DFT results

Compound; Space group; System; Theory; Calculated minimum direct band gap [eV]
C13H6Cl2N3O2; P21/c, no. 14; (001) in-plane biaxial strain of -1.5%; r2SCAN+rVV10; 0.873
HfPb4Ba2O8; I4/mmm, no. 139; -; HSE06; 1.796
CsGeTaS5; P-1, no. 2; (001) in-plane biaxial strain of +1.2%; r²SCAN; 1.465
TaLiO2; R3m, no. 160; -; HSE06; 2.610